Simulation summary

When the gas-phase reaction Al(CH3CH(CH3)O)(CH3)2 → Al(CH3CHO)(CH3)2 + CH3 is calculated with r2SCAN+rVV10//PBE0-D3(BJ) (remark: not checked against measurements), the ΔH$_{rxn}$ at 298 K is 320.5 kJ mol⁻¹.